Simulation summary

1. Zr7TaCo2Ni2 in Cmm2: SOGGA11 density of electronic states g(E) within roughly 0.4 eV on either side of the Fermi level 1.161 states/eV per atom
2. SnSi5 in Cmc21, neutral Sn interstitial, 36-atom cell: PBEsol density of electronic states g(E) within roughly 0.4 eV on either side of the Fermi level 0.206 states/eV per atom
3. Ti3MoGa2 in P4/mmm: r²SCAN density of electronic states g(E) within roughly 0.4 eV on either side of the Fermi level 0.638 states/eV per atom
4. V2CoGa in P4/mmm, neutral Ga vacancy, 32-atom cell: PBEsol density of electronic states g(E) within roughly 0.4 eV on either side of the Fermi level 1.136 states/eV per atom
5. CaRuPb2O6 in P21/c, neutral vacant O site (Va_{O}) (site 1 of 3), 40-site supercell: PBEsol density of electronic states g(E) within roughly 0.4 eV on either side of the Fermi level 0.397 states/eV per atom, degree of spin polarisation around EF 6.87 %, net μ_spin per cell 7.594 μB, largest on-site spin moment 1.109 μB
6. Zr7C3N4 in Cm, F substituting for N (F_{N}) (site 2 of 4), substituted fraction x = 1/12: r²SCAN density of electronic states g(E) within roughly 0.4 eV on either side of the Fermi level 0.248 states/eV per atom
7. In5NAs3Sb in R3m, Te substituting for Sb (Te_{Sb}), substituted fraction x = 1/4: PBEsol+D3(BJ) density of electronic states g(E) within roughly 0.4 eV on either side of the Fermi level 0.105 states/eV per atom
8. CaMg8Al4 in C2/m: LDA density of electronic states g(E) within roughly 0.4 eV on either side of the Fermi level 0.379 states/eV per atom
9. PbSnRu2O6 in R3, Cr substituting for Ru (Cr_{Ru}) (site 1 of 2), substituted fraction x = 1/6: PBEsol density of electronic states g(E) within roughly 0.4 eV on either side of the Fermi level 0.604 states/eV per atom, degree of spin polarisation around EF 19.27 %, net μ_spin per cell 0.314 μB, largest on-site spin moment 2.108 μB
10. ordered Hf0.5Ti0.5N in R-3m, O substituting for N (O_{N}), substituted fraction x = 1/14: OFR2 density of electronic states g(E) within roughly 0.4 eV on either side of the Fermi level 0.404 states/eV per atom
11. BaAl2Si2 in I4/mmm, neutral vacant Si site (Va_{Si}), 25-site supercell: HSE03+SOC density of electronic states g(E) within roughly 0.4 eV on either side of the Fermi level 0.289 states/eV per atom
12. NaTi7Al4N4 in Pm, near pair: HSE06 density of electronic states g(E) within roughly 0.4 eV on either side of the Fermi level 0.353 states/eV per atom